a hydrogen-like model (on r2SCAN+rVV10's band mass) gives a Ge-on-In substitution (GeIn) in Sn3In2Mg3As8 (P-42m) (remark: a hydrogen-like estimate) a Ge donor level below the conduction band minimum of 0.01 eV and a depth of the defect's deepest level from the nearer band edge of 0.01 eV. a hydrogen-like model (on r2SCAN+rVV10's band mass) predicts that Ge on In's site in MgInSnAs3 (Imm2) (remark: a hydrogen-like estimate) has a Ge donor level below the conduction band minimum of 0.01 eV and a depth of the defect's deepest level from the nearer band edge of 0.01 eV.